We ran HSE06 on the (100) surface plane of orthorhombic CoEuO3 (thickness t = 10.6 Å) (remark: doubtful: it includes the strain energy of another functional's geometry) and found that its γ_surf is 1.21 J m-2.
We ran PBEsol on the (11-20) surface of FrCrSe2 (R3m) (7.7 Å film) and found that its γ_surf is 0.30 J m-2.
We ran r2SCAN+D3(BJ)-ATM on the (100) surface plane of SnSrS2 (P2_1/m) (thickness t = 4.2 Å) and found that its γ_surf is 0.54 J m-2.
We ran r2SCAN on the (010) surface plane of ZnNiRh4 (C2/m) (thickness t = 3.9 Å) and found that its γ_surf is 2.43 J m-2.
When the (101) surface of TaNb4Ga3 (I4/mcm) (4.5 Å film) is calculated with HSE06 (remark: doubtful: it includes the strain energy of another functional's geometry), the γ_surf is 2.19 J m-2.
We ran LDA on the (110) surface plane of Ru2MnAs (Fm-3m) (thickness t = 6.3 Å) (remark: doubtful: it includes the strain energy of another functional's geometry) and found that its γ_surf is 1.81 J m-2.
We ran LDA on the (100) surface plane of RhIr2Fe (I4/mmm) (thickness t = 5.7 Å) (remark: doubtful: it includes the strain energy of another functional's geometry) and found that its γ_surf is 3.54 J m-2.
When the (110) surface plane of AuMn2Zr3 (P4/mmm) (thickness t = 6.7 Å) is calculated with PBEsol, the γ_surf is 1.90 J m-2.
When the (110) surface plane of Al2CuCo (Fm-3m) (thickness t = 10.2 Å) is calculated with SevenNet-0 (machine-learned potential), the γ_surf is 1.09 J m-2.
When the (110) surface plane of Pt4Mo5 (I4/mmm) (thickness t = 17.7 Å) is calculated with HSE06 (remark: doubtful: it includes the strain energy of another functional's geometry), the γ_surf is 2.25 J m-2.
When the (10-10) surface of Sc2InN (P63/mmc) (14.0 Å film) is calculated with LDA (remark: doubtful: it includes the strain energy of another functional's geometry), the γ_surf is 2.02 J m-2.
We ran HSE06 on the (11-20) surface of Hf2ZrC2N (P3m1) (6.5 Å film) (remark: doubtful: it includes the strain energy of another functional's geometry) and found that its γ_surf is 3.52 J m-2.
When the (110) surface plane of Sn (Pa-3) (thickness t = 8.5 Å) is calculated with HSE06 (remark: doubtful: it includes the strain energy of another functional's geometry), the γ_surf is 0.35 J m-2. When Sn (I41/amd) is measured, the mean surface energy is 0.68 J/m² (solid at melting point).
When the (010) surface plane of MoCrY2CSi2 (Cm) (thickness t = 7.4 Å) is calculated with r2SCAN, the γ_surf is 2.20 J m-2.
When the (100) surface plane of CuAgTeO (P4/nmm) (thickness t = 3.8 Å) is calculated with PBEsol, the γ_surf is 0.32 J m-2.
When the (110) surface plane of AuPtScMg (F-43m) (thickness t = 6.9 Å) is calculated with r2SCAN+SOC, the γ_surf is 1.19 J m-2.